Computed values

clean Si(001)-2×1, band of the Si-C stretch of CH3 bonded to Si (mixed with the wag of SiH2 bonded to C and Ge; one mode per cell) at the reacting site after the step SiH3CH3(g) → SiH2CH3* + H* (at neighbouring atoms of two dimers in one row (bare Ge and bare Ge)), 2.4 nm² cell by r2SCAN+rVV10 (remark: not checked against measurements; the product may have lower forms) => infrared intensity I$_{⊥}$ (per cell, field perpendicular to the surface plane) 5.7 km/mol
α-cristobalite SiO2(101) with 4.9 single silanols per nm², band of the torsion of OH bonded to Si (mixed with the bend of OH bonded to Hf; one mode per cell) at the reacting site after the step Hf-O-H* + Ti(OMe)4 → Hf-O-Ti(OMe)3* + MeOH (earlier: HfCl4 binds at O-H and loses Cl as HCl, then H2O replaces the grafted group's Cl with OH, releasing HCl (three times)), 1.6 nm² cell by r2SCAN+rVV10 (remark: not checked against measurements; the product may have lower forms) => infrared intensity I$_{⊥}$ (per cell, field perpendicular to the surface plane) 1.9 km/mol